- Ir$_{2}$YBa$_{3}$O$_{9}$ in P$\bar{3}$m1: DFT (r2SCAN) Ba 5d projected DOS at the Fermi level (states/eV per Ba atom) 0.045, Y 4d projected DOS at the Fermi level (states/eV per Y atom) 0.029, Ir 5d projected DOS at the Fermi level (states/eV per Ir atom) 0.88, O 2p projected DOS at the Fermi level (states/eV per O atom) 0.13